Calculated properties

HSE06 + transition-state theory with r²SCAN prefactors predicts that V_O in a-InGaZnO4 (cooling rate 270 K/ps) (168-atom model no. 8) (remark: a learned potential made the glass; not checked against measurements; corrected for the glass's own relaxation) has a log₁₀ D_eff (cm² s⁻¹) at 100 °C, accounting for trapping in charge state 0, with the Fermi level at the conduction-band minimum of -17.6, a log₁₀ D_eff (cm² s⁻¹) at 200 °C, accounting for trapping in charge state 0, with the Fermi level at the conduction-band minimum of -14.2, a log₁₀ D_eff (cm² s⁻¹) at 300 °C, accounting for trapping in charge state 0, with the Fermi level at the conduction-band minimum of -12.0 and a log₁₀ D_eff (cm² s⁻¹) at 400 °C, accounting for trapping in charge state 0, with the Fermi level at the conduction-band minimum of -10.5.